Simulation summary

Task: estimate the optB86b-vdW result for Li2Cu2ScTe4 in P-3m1.
Answer: E$_f$ -0.72 eV per atom

Q: What does r²SCAN give for HfSc$_4$N$_5$ in I4/m?
A: The E$_f$ is -2.19 eV per atom.

Task: estimate the HSE result for ZnMgGeO$_4$ in P4$_1$22.
Answer: E$_f$ -2.05 eV per atom

Q: What does r²SCAN give for GaHf$_7$O in P3m1?
A: The E$_f$ is -0.69 eV per atom.

Q: What does r²SCAN give for Mg$_2$Hf$_2$C$_3$N$_8$ in R-3m?
A: The E$_f$ is -0.99 eV per atom.

Q: What does r²SCAN give for BeMgSiO$_4$ in Cmcm?
A: The E$_f$ is -2.97 eV per atom.

Q: What does r²SCAN give for InTbF$_4$ in Cm?
A: The E$_f$ is -3.52 eV per atom.

Q: What does r²SCAN give for In$_2$La$_5$Ba in P4/mmm?
A: The E$_f$ is -0.34 eV per atom.

Q: What does r²SCAN+U give for Ni$_2$SrF$_6$ in P-31m?
A: The E$_f$ is -2.94 eV per atom.

Q: What does r²SCAN+rVV10 give for TiTe5 in Cmcm?
A: The E$_f$ is -0.41 eV per atom.

Q: What does r²SCAN give for ReTi$_3$ in Fm-3m?
A: The E$_f$ is -0.23 eV per atom.

Q: What does r²SCAN give for Pt$_2$PdS$_3$ in P4$_2$/mmc?
A: The E$_f$ is -0.52 eV per atom.

Task: estimate the r²SCAN result for Sn$_3$Zn$_4$O$_{10}$ in P-1.
Answer: E$_f$ -1.68 eV per atom

Task: estimate the HSE result for ScCsBr$_4$ in P-1.
Answer: E$_f$ -1.98 eV per atom

Q: What does r²SCAN give for BiRh$_6$La$_{12}$ in Im-3?
A: The E$_f$ is -0.69 eV per atom.

Q: What does r²SCAN0 give for ReRb$_3$O$_5$ in P2$_1$2$_1$2$_1$?
A: The E$_f$ is -1.85 eV per atom.